[r2SCAN] Ga1 Pd4 Sr2 Zn3 (P4̄m2, #115) (remark: metallic, and in good metals electrons carry most of the heat): B/G = 3.96, longitudinal sound velocity v_L = 3.90 km s⁻¹, transverse elastic wave velocity v_t = 1.70 km s⁻¹, average sound velocity = 1.92 km s⁻¹, Debye temperature θ_D = 211 K, minimum phonon thermal conductivity = 0.56 W m⁻¹ K⁻¹
[r2SCAN] Hf6 Zn7 (R3̄m, #166) (remark: metallic, and in good metals electrons carry most of the heat): B/G = 1.71, longitudinal sound velocity v_L = 4.32 km s⁻¹, transverse elastic wave velocity v_t = 2.47 km s⁻¹, average sound velocity = 2.75 km s⁻¹, Debye temperature θ_D = 317 K, minimum phonon thermal conductivity = 0.77 W m⁻¹ K⁻¹
[r2SCAN] Al1 Ni4 Si3 Zr2 (P4̄m2, #115): resistivity–mean free path product along the worst axis = 18.5 ×10⁻¹⁶ Ω m²
[r2SCAN] HfP₂O₇ (hafnium diphosphate) (P1̄, #2): electron mass 17° off the [011̄] direction = 1.7 m_e, conduction-band effective mass at 25° to the b direction = 1.9 m_e, m_e* (9° from a*) = 2.4 m_e
[r2SCAN] Ga1 In1 O5 Sr2 (Cmc2₁, #36): n(In 5s) per atom summed over filled states = 0.6, DOS-weighted average of E − E_VBM over occupied In 5s states = -4.43 eV, n(In 5p) per atom summed over filled states = 0.7, DOS-weighted average of E − E_VBM over occupied In 5p states = -2.56 eV, n(Ga 4s) per atom summed over filled states = 0.5, DOS-weighted average of E − E_VBM over occupied Ga 4s states = -5.38 eV
[r2SCAN] Mg1 Na2 O6 Rh2 (C2/m, #12): principal EFG component V_zz at the Na site = -1.01 ×10²¹ V/m², η_Q(Na) = 0.06, size of the Na NMR quadrupolar coupling C_Q = 2.55 MHz, highest Na NQR frequency = 1.28 MHz, principal EFG component V_zz at the Mg site = -0.61 ×10²¹ V/m², η_Q(Mg) = 0.59
[r2SCAN] Rh3 Ru1 Zr4 (I4/mmm, #139): imaginary part of the interband dielectric function at 3 eV = 14, imaginary part of the interband dielectric function at 5 eV = 12
[r2SCAN] P3 Pt4 Sr2 (I4̄m2, #119): n(Pt 5d) per atom summed over filled states = 9.0, centre of gravity of the occupied Pt 5d states with respect to the Fermi energy = -3.54 eV, n(P 3p) per atom summed over filled states = 3.8, centre of gravity of the occupied P 3p states with respect to the Fermi energy = -4.45 eV